Calculations on the calcium cerium plutonium nitride CaCe2PuN4 (space group Imma, #74) with r2SCAN yield a saturation magnetization of 0.54 T and a spin polarisation at the Fermi level of 80 %.
With r2SCAN, we obtain for the barium palladium arsenide BaPd4As2 (space group Cmmm, #65) a minimum Pd–As interatomic distance of 2.45 Å and a minimum Ba–Pd interatomic distance of 3.47 Å.
Calculations on K2AgPSe4 (space group Fddd, #70) with r2SCAN+rVV10 yield a ΔE_hull of 22 meV per atom, an atomisation energy per atom of 3.16 eV atom⁻¹ and a density of 3.86 g/cm3.
With r2SCAN+rVV10, we obtain for the lithium calcium neptunium telluride Li2CaNpTe4 (space group P2/m, #10) a hole mass mh at 11 degrees from [101] of 0.62 mₑ, a hole effective mass along the b axis of 1.3 mₑ and a hole mass mh at 9 degrees from [10−1] of 3.9 mₑ.
Calculations on the copper palladium sulfide Cu4PdS4 (space group I-42m, #121) with r2SCAN yield a copper 3d density of states at the Fermi energy per eV per copper atom of 0.42, a palladium 4d density of states at the Fermi energy per eV per palladium atom of 1.02 and a sulfur 3p density of states at the Fermi energy per eV per sulfur atom of 0.72.
With r2SCAN+rVV10, we obtain for C16H14K2N6O5 (space group C2, #5) an electron band mass of 5.00 mₑ.
Calculations on Na3Co(AsO4)(CO3) (space group P21, #4) with HSE06 yield a calculated band gap Eg of 4.57 eV.
With r2SCAN shifted to the HSE06 gap, we obtain for Ac2HfN2Se2 (space group I4/mmm, #139) a n∞ of 2.69, an ion-clamped dielectric constant of 7.22, an index of refraction at 589 nm of 3.00, a birefringence Δn at long wavelengths of 0.018, a birefringence at 589 nm of 0.184 and an energy at which direct absorption first reaches 1 per micrometre of 2.11 eV.
With r2SCAN, we obtain for Rb2Li14Sn3O14 (space group Immm) a formation energy from the elements of -2.00 eV atom⁻¹.
With r2SCAN, we obtain for the barium silver sulfide BaAg2S2 (space group P-3m1, #164) an energy offset between the first and second valence bands of 0.00 eV.
Calculations on Cs2U(PO4)2 (space group P-3m1, #164) with r2SCAN+U yield a Nv at room temperature of 2.9e+20 cm^-3, an energy offset ΔE to the next same-spin valence band of 0.23 eV and an absolute energy difference between the majority- and minority-spin VBMs of 2.01 eV.
With r2SCAN, we obtain for CaPdAsO6 (space group P312, #149) an average volume per atom of 12.1 A^3/atom.